Simulation summary

According to MS1, In2Hg2MgSr in P-3m1 has a volume per atom of 26 Å³ per atom.